Compound & Case & Method & Remark & Relative reduction in κ$_{ph}$ (300 K) [%] & Excess thermal resistivity at 300 K [m K/kW] \\
\hline
corundum (aluminium oxide) & $\mathrm{C_{Al}}$ center, charge -1, no free-carrier scattering, 1e20 defects/cm³, averaged over directions & PBEsol (partly with r²SCAN force constants) + T-matrix and Boltzmann transport & the same calculation in r2SCAN missed its lab check on dopants that give free carriers; the defect's scattering is probably a little low & 23 & 8.4 \\